First-principles data

Compound, Symmetry, System, Functional, Remark, Result
Ba4ZrO6, R-3c, -, DFT (r2SCAN), -, energy above hull 53 meV/atom; cohesive energy 5.91 eV/atom; density 6.05 g/cm³
PSY, Pnma, "arsenic-on-sulfur substitution, Wyckoff site 4c, atomic coordinates 0.49, 0.25, 0.69", r²SCAN with HSE06 band edges, -, zero phonon line (hole capture at charge -1) 0.58 eV; relaxation energy (hole capture at charge -1) 0.29 eV; mean phonon energy (hole capture at charge -1) 18 meV; lower bound on the Huang Rhys factor (hole capture at charge -1) 15.9; classical barrier to nonradiative capture (hole capture at charge -1) 0.07 eV
O₅V₃, P1̄, "neutral oxygen vacancy, 2i site at (0.27, 0.83, 0.55), O-rich conditions", r²SCAN+U, -, change of net moment 2 μB
MgNb2S4, Pnnm, "(100) surface, ending in half a plane of MgNb2 over 2 S, 2 S, MgNb2 and 2 S, from the bulk band edges", DFT (r2SCAN), -, ionization energy 4.1 eV
CaF₅In, C2/c, lanthanum-on-calcium substitution, r²SCAN with HSE06 band edges, -, transition level above valence band (+1/0) 5.65 eV; transition level below conduction band (+1/0) 1.72 eV
Cs2Ba3Cu2Sb2S10, C2/m, "As on S's site, site 8j at 0.06 0.14 0.74", r²SCAN+rVV10 with HSE06 band edges, further charges may be stable, unpaired electrons (charge +1) 2; unpaired electrons (charge 0) 1; unpaired electrons (charge -1) 0.00
AgAuBa₄O₆, Cmcm, "(100) face, O-terminated, with O and 2 Ba beneath", DFT (r2SCAN), -, empty surface states below conduction bottom 0.11 eV; tensile surface stress averaged over directions 1.8 N/m
Hf₃N₄, C2/m, "oxygen-on-nitrogen substitution, Wyckoff 4i, at 0.15 0 0.34 in direct coordinates", hybrid DFT (HSE06), further charges may be stable, transition level above valence band (+1/0) 1.89 eV; transition level below conduction band (+1/0) 0.00 eV
AlC₃Ta₄ MAX phase, -, dilute oxygen-on-carbon substitution, DFT (r2SCAN), with a chemical potential of -0.37 eV for the replaced atom, heat of solution from its element -2.32 eV
GaP, -, magnesium-on-gallium substitution paired with a tellurium-on-phosphorus substitution, hybrid DFT (HSE06), shallow levels aren't counted, only stable charge 0 e
BCl₂O₃RbZn₂, R32, self-trapped hole, DFT (r2SCAN), -, trapping energy 0.42 eV; level above valence band 0.98 eV; distortion energy 0.56 eV
Ba4Nb14O23, Cmmm, "(100) surface, ending in Ba2Nb3O8 over Nb8O7", DFT (r2SCAN), -, surface energy 0.9 J/m2